Calculated properties

| compound | symmetry | system | method | minimum H-Si distance [Å] | minimum H-Nb distance [Å] | shortest distance from H to any Si site of the undistorted host lattice [Å] | jump length of H [Å] |
|---|---|---|---|---|---|---|---|
| NbSi2 (niobium disilicide) | P6_222 | interstitial H diffusion, at the highest-energy transition state for diffusion along [001], H coordinated by 2 Si and 1 Nb | r²SCAN | 1.64 | 1.82 | 1.31 | 1.16 |